Computed values

MgCd<sub>6</sub>Te<sub>7</sub> (Cm) by HSE06 hybrid DFT -> calculated largest energy gap near the Fermi level 1.703 eV, calculated E<sub>LUMO</sub> − E<sub>HOMO</sub> 1.703 eV
ordered Cd<sub>0.2</sub>Zn<sub>0.8</sub>Te (Cm) by HSE06 hybrid DFT -> calculated largest energy gap near the Fermi level 2.013 eV, calculated E<sub>LUMO</sub> − E<sub>HOMO</sub> 2.013 eV